{"formula": "gas-phase dissociative electron attachment e⁻ + GaMe2 → GaMe + CH3⁻", "xc": "r2SCAN-D4//ωB97X-D3(BJ)", "remark": "not checked against measurements", "thermodynamic threshold (T = 0 K) [eV]": 1.55}
{"formula": "gas-phase dissociative ionization e⁻ + RuMe3 → RuMe2⁺ + CH3 + 2 e⁻", "xc": "B2GP-PLYP-D3(BJ)//ωB97X-D3(BJ)", "remark": "not checked against measurements", "thermodynamic threshold (T = 0 K) [eV]": 9.77}
{"formula": "dissociative electron attachment to gas-phase IrOF3 yielding F⁻ and IrOF2", "xc": "r2SCAN-D4//ωB97X-D3(BJ)", "remark": "not checked against measurements", "thermodynamic threshold (T = 0 K) [eV]": -0.08}
{"formula": "the gas-phase dissociative ionization e⁻ + GaHMe2 → GaMe2 + H⁺ + 2 e⁻", "xc": "PBE0-D3(BJ)//ωB97X-D3(BJ)", "remark": "not checked against measurements", "thermodynamic threshold (T = 0 K) [eV]": 16.92}
{"formula": "gas-phase dissociative electron attachment e⁻ + SiMe2(OH) → SiMe2 + OH⁻", "xc": "B2GP-PLYP-D3(BJ)//ωB97X-D3(BJ)", "remark": "not checked against measurements", "thermodynamic threshold (T = 0 K) [eV]": 2.61}
{"formula": "the gas-phase dissociative ionization e⁻ + ZrCpCl3 → ZrCpCl2⁺ + Cl + 2 e⁻", "xc": "B2GP-PLYP-D3(BJ)//ωB97X-D3(BJ)", "remark": "not checked against measurements", "thermodynamic threshold (T = 0 K) [eV]": 11.65}
{"formula": "dissociative electron attachment to gas-phase TaCl3I yielding Cl⁻ and TaCl2I", "xc": "CCSD(T)//ωB97X-D3(BJ)", "remark": "not checked against measurements; a ground state's spin is unsure", "thermodynamic threshold (T = 0 K) [eV]": 0.86}
{"formula": "the gas-phase ion-pair formation e⁻ + ReO2Cl2 → ReO2Cl⁺ + Cl⁻ + e⁻", "xc": "ωB97M-V//ωB97X-D3(BJ)", "remark": "not checked against measurements", "thermodynamic threshold (T = 0 K) [eV]": 9.48}
{"formula": "dissociative electron attachment to gas-phase MoO2F2 yielding O⁻ and MoOF2", "xc": "ωB97M-V//ωB97X-D3(BJ)", "remark": "not checked against measurements; unsure, as CCSD(T) disagrees", "thermodynamic threshold (T = 0 K) [eV]": 4.60}
{"formula": "gas-phase dissociative electron attachment e⁻ + EtSH → C2H5⁻ + SH", "case": "parent molecule: ethanethiol", "xc": "ωB97M-V//ωB97X-D3(BJ)", "remark": "not checked against measurements", "thermodynamic threshold (T = 0 K) [eV]": 3.38}
{"formula": "gas-phase dissociative electron attachment e⁻ + AsMe2(NHMe) → AsMe2⁻ + NHMe", "xc": "ωB97M-V//ωB97X-D3(BJ)", "remark": "not checked against measurements", "thermodynamic threshold (T = 0 K) [eV]": 2.01}
{"formula": "gas-phase DEA channel HfF4(CO) + e⁻ → HfF4⁻ + CO", "xc": "r2SCAN-D4//ωB97X-D3(BJ)", "remark": "not checked against measurements", "thermodynamic threshold (T = 0 K) [eV]": -0.11}